Simulation summary

| Crystal | Symmetry | System | Functional | Remark | EA [eV] |
|---|---|---|---|---|---|
| SrS3 | Aea2 | (010) surface, 16.1 Å film | HISS | - | 3.21 |
| CuAlSTe | Cc | (010) surface, 7.9 Å film | HSE06 | - | 3.50 |
| ordered CdS0.6Se0.4(010) surface | No. 8 | 8.4 Å film | PBEsol | - | 4.34 |
| Ti2GeO6(001) surface | No. 136 | 13.2 Å film | LDA+U | - | 4.26 |
| Mg2Cd3Se2Te3(010) surface | No. 44 | 4.5 Å film | HSE06 | - | 3.36 |
| AgP2VS6 | - | Mg substituting for P in a sheet, 1 in 4 | r2SCAN+D3(BJ)-ATM | not the ground state; doubtful | 5.88 |
| CdHg3Se2Te2 | R3m | (11-20) surface, 4.5 Å film | BEEF-vdW | - | 4.16 |
| KTlI2(11-20) surface | No. 166 | 12.3 Å film | r2SCAN | - | 2.14 |
| ZnInAsSe(11-20) surface | No. 160 | 8.3 Å film | r2SCAN+SOC | - | 3.90 |
| pyrite-type SiN2(001) surface | - | 6.7 Å film | HSE06 | - | 1.95 |
| Ca2HfO4 | Pbam | (100) surface, 14.2 Å film | PBEsol | - | 3.12 |
| BaGaAlTe4 | - | (100)-oriented film, about 8 Å thick (on the ordered crystal's own axes), with S for the outermost Te | TASK | - | 2.40 |
| SnZnO2(010) surface | No. 6 | 8.5 Å film | vdW-DF2 | - | 3.63 |
| KGaSe2(001) surface | No. 15 | 5.4 Å film | r2SCAN | - | 2.41 |
| CdInSbSe | - | (11-20)-oriented film, about 9 Å thick (on the ordered crystal's own axes) | r2SCAN | - | 3.82 |
| InAlO3 | - | (100)-oriented film, about 10 Å thick (on the ordered crystal's own axes), with Se for the outermost O | MS-PBEl | - | 4.41 |
| Rb2KTcO4(100) surface | No. 82 | 9.5 Å film | r2SCAN | - | 2.58 |
| RbBr2Cl | Cm | (010) surface, 7.7 Å film | LDA | - | 4.17 |
| sodium rhenate(VII) | No. 88 | (001) facet, 8.7 Å film | r2SCAN | - | 4.58 |
| H3OBr | - | neutral Br vacancy in a sheet, 35-atom cell | MS-B86bl | doubtful | 2.56 |
| B4 magnesium monosulfide(11-20) surface | - | 14.1 Å film | HSE06 | - | 2.66 |
| WMo2Se6 | - | neutral Mo-on-Se antisite (next to 2 Mo and 1 W) in a sheet, 27-atom cell | PBEsol | doubtful | 3.99 |
| BiSF(11-20) surface | No. 186 | 8.1 Å film | N12 | - | 3.30 |
| Li2BaGeO4(100) surface | No. 121 | 13.4 Å film | rVV10 | - | 3.14 |
| Pb3CdSeTe3(010) surface | No. 8 | 11.0 Å film | BEEF-vdW | - | 4.16 |
| MgHN(110) surface | No. 40 | 3.5 Å film | r2SCAN | - | 2.26 |
| YCuSTe | P21/c | (010) surface, 3.7 Å film | HISS+SOC | - | 2.28 |
| Ba2Cu2O3(100) surface | No. 12 | 12.9 Å film | r2SCAN+D4 | - | 1.36 |
| Sr2OTe | Cmcm | (110) surface, 12.2 Å film | r2SCAN+D3(BJ)-ATM | - | 2.30 |
| La3NPSb | P21/m | (010) surface, 12.9 Å film | PBEsol | - | 2.68 |
| RbBeI3(001) surface | No. 12 | 18.0 Å film | HSE06 | - | 1.45 |
| SrZn2P2 | P-3m1 | (11-20) surface, 6.1 Å film | HSE06 | - | 2.76 |